molybdenum (Mo) (space group Im-3m), substitutional-interstitial Mg-N pair (Mg on the Mo site), 108-site cell, d_pair = 2.25 Å, 4 host neighbors in common, CN(N–Mo) = 5 | r²SCAN | d_min(N-Mo): 1.93 Å